Formula  Space group  System  Theory  Remark  Solution energy (against bulk Zn and diamond) [eV]
Ti$_{2}$CN  I4$_{1}$/amd, #141  Zn$_{C}$, chemically ordered alloy  r2SCAN  not checked against measurements  5.10